{"compound": "4H-silicon carbide", "space_group": "P63mc, hexagonal", "system": "beryllium incorporated on the carbon sublattice (Be_C), 4H polytype, charge +3, spin 1/2, on the quasi-cubic site of C, about C1 symmetry, nucleus: Si with 3 C at 1.85 to 1.88 Å, with the most spin", "method": "PBEsol on HSE06 geometries", "remark": "the isotropic part lacks core polarization", "isotropic ²⁹Si hyperfine coupling a [MHz]": -129, "axial ²⁹Si hyperfine coupling b (A∥ = a + 2b) [MHz]": -22.8}